At the LAK on r2SCAN geometries level, 4H-SiC (P63mc) with V on 2.78% of the Si sites (1.3×10²¹ cm⁻³) (periodic array of neutral dopants, site beside 4 C (quasi-cubic), at the undoped r2SCAN lattice, site symmetry m, no spin-orbit coupling) (remark: not checked against measurements; another form is close in energy, and other methods may prefer it) shows a band centre of the majority-spin V d states in the conduction band above the VBM of 3.18 eV, a majority-spin conduction-band V d level, bottom relative to E_VBM of 2.68 eV, a top of the spin-majority V d-derived band in the CB, measured from the VBM of 4.06 eV, a filling of the majority-spin V d level in the conduction band of 0.0 % and a vanadium share of the majority-spin V d band in the conduction band of 53 %.